Computed values

When W (Im-3m) (under negative hydrostatic pressure) is calculated with PBEsol (remark: past the first instability in r2SCAN), the mean stress σm in hydrostatic tension at 12% mean normal strain is 52.7 GPa, the mean stress σm in hydrostatic tension at 14% mean normal strain is 54.0 GPa, the mean stress σm in hydrostatic tension at 16% mean normal strain is 54.2 GPa, the mean stress σm in hydrostatic tension at 18% mean normal strain is 53.7 GPa and the mean stress σm in hydrostatic tension at 20% mean normal strain is 52.5 GPa.
When Si3N4 (P63/m) (β-Si3N4 prototype, triaxial tension with principal stresses σ1 = σ2 = σ3) is calculated with PBEsol, the mean stress σm in hydrostatic tension at 0.8% mean normal strain is 5.52 GPa, the mean stress σm in hydrostatic tension at 2% mean normal strain is 12.8 GPa, the mean stress σm in hydrostatic tension at 4% mean normal strain is 22.6 GPa, the mean stress σm in hydrostatic tension at 6% mean normal strain is 30.0 GPa, the mean stress σm in hydrostatic tension at 8% mean normal strain is 35.3 GPa and the mean stress σm in hydrostatic tension at 10% mean normal strain is 38.9 GPa.